Calculated properties

crystal & system & theory & remark & isotropic ¹¹⁹Sn hyperfine coupling a [MHz] & axial ¹¹⁹Sn hyperfine coupling b (A∥ = a + 2b) [MHz] \\
\hline
cassiterite (SnO$_2$) & gallium-on-tin substitution, charge +1, spin 1, about C2v symmetry, nucleus: Sn with 6 O at 2.05 to 2.09 Å, 3.57 Å from the atom with the most spin, mean of 4 alike & DD-PBE0 on HSE06 geometries & the isotropic part lacks core polarization & 10.4 & -0.60 \\